DFT results

We ran MACE-MPA-0 (machine-learned potential) on Cu₂TlAlSe₄ [Aem2] and found that its formation energy per atom is -0.41 eV atom⁻¹. When B₂CS [I4̄2d] is calculated with AM05 (remark: doubtful: it includes the strain energy of another functional's geometry), the formation energy per atom is -0.19 eV atom⁻¹.